Computed values

LaY5Te6 (space group C2/m) by r²SCAN+rVV10 => minimum yttrium–tellurium bond distance d_min 3.02 angstrom, minimum lanthanum–tellurium bond distance d_min 3.17 angstrom
ScPt9Sb2 (space group P4/mmm) by DFT (r2SCAN) => V/N 16.3 Å³ per atom
tetragonal RhNiTa4 (space group I422) by DFT (r2SCAN) => average Bader volume of Ta 16.3 Å^3, average Bader volume of Ni 14.2 Å^3, average Bader volume of Rh 18.1 Å^3
orthorhombic Zn3Au2Cu (space group Cmmm) by DFT (r2SCAN) => interband contribution to ε_2 at 0.5 eV 76, interband contribution to ε_2 at 0.75 eV 27, interband contribution to ε_2 at 1 eV 12, interband contribution to ε_2 at 1.25 eV 7.6, interband contribution to ε_2 at 1.5 eV 6.7, interband contribution to ε_2 at 2 eV 11